According to HSE12s+SOC, Al1 Au2 Ba1 Zn1 [I-4m2] has a V/N of 23 Å3/atom.

At the DFT-PBEsol level, TaNb2Pd6Al3 [Cmmm] shows a formation energy per atom of -0.6 eV per atom.

According to DFT-PBEsol, Al3 Bi3 Cs2 H3 K1 [R3] has a bulk modulus B of 24 GPa.

At the PBEsol+DMFT level, YCoAl5 [P4/mmm] (+2% uniaxial strain along [100]) shows a largest long-lived d-shell local moment in the paramagnetic state of 0.000 μB, a largest instantaneous d-shell magnetic moment of 1.324 μB and a mass enhancement m*/m of 1.094.